Computed values

| Crystal | Symmetry | Case | Theory | Remark | Surface energy γ [J/m^2] |
|---|---|---|---|---|---|
| (110)-oriented orthorhombic Sn$_{2}$SSe$_{2}$Te surface | Imm2, No. 44 | 5.4 Å thick film | N12 | doubtful: it includes the strain energy of another functional's geometry | 0.1 |